Task: estimate the rev-vdW-DF2 result for SiH2N(C(CH3)(NCH(CH3)2))(CH(CH3)2) adsorbed on Co/Si-terminated CoSi(100) (remark: this method missed its lab check).
Answer: formation energy (against CH4(g), NH3(g), SiH4(g) and H2(g)) 4.00 eV